rev-vdW-DF2//r2SCAN+rVV10 run on amorphous SiO2 with 4.1 OH per nm², reaction O-H* + NiCp2 → O-Ni(C5H5)* + CpH (NiCp2 = bis(cyclopentadienyl)nickel), 1.45 nm² cell (remark: r2SCAN+rVV10 missed its lab check on barriers; one patch of a glass that a learned potential made; the adsorbed and transition states count from slightly different forms of the surface; the reference surface relaxed to a lower form; the slab has a lower form) finished: reaction barrier from the adsorbed state = 1.05 eV
optB88-vdW//r2SCAN+rVV10 run on amorphous HfO2 surface with an OH density of 6.7 nm⁻², reaction O-[C3H9Si]* + Hf(OiPr)4 → O-Hf(OiPr)3* + [C3H9Si]OiPr (Hf(OiPr)4 = tetraisopropoxohafnium) at a full inhibitor layer of (dimethylamino)trimethylsilane (bound by SiMe3(NMe2) + H* → SiC3H9* + C2H7N; 2.5 per nm²), lateral cell area: 1.19 nm² (remark: not checked against measurements; crowded by its periodic images; one patch of a glass that a learned potential made) finished: reaction barrier from the adsorbed state = 1.24 eV
optB88-vdW//r2SCAN+rVV10 run on TiN(111) surface with 1 ML of NH at the lattice positions of the next N layer, tetrakis(tert-butoxo)hafnium adsorbed, lateral cell area: 1.47 nm² (remark: not checked against measurements) finished: molecular E_ads, negative for exothermic adsorption = -1.28 eV
transition-state theory on r2SCAN+rVV10 run on clean copper (111) surface, reaction HfCl4 → HfCl4* (between the inhibitors) at a full inhibitor layer of p-toluidine (bound by toluidine → C7H8N* + ½ H2; 4.0 per nm²), less one molecule per cell,, 1.48 nm² supercell, gas pressure 10 Pa (remark: not checked against measurements; from a constrained structure, not a true saddle; the inhibitors move aside, over an unknown barrier; the top may be a constrained point on the way into the layer; with estimated vibrations) finished: log10 of the net turnover frequency in s⁻¹ at 150 °C, neglecting competing reactions = 0.5, log10 of the net turnover frequency in s⁻¹ at 250 °C, neglecting competing reactions = 0.5, log10 of the net turnover frequency in s⁻¹ at 350 °C, neglecting competing reactions = 0.5
r2SCAN+rVV10 run on clean tungsten (110) surface, reaction [C4H9S]* + MoO2Cl2 → Cl* + [C4H9S]MoO2Cl at a full inhibitor layer of butanethiol (bound by BuSH → C4H9S* + ½ H2; 6.1 per nm²), less one molecule per cell,, lateral cell area: 1.48 nm² (remark: not checked against measurements; the reference layer relaxed to a lower form) finished: E(separated products) − E(separated reactants) = 0.96 eV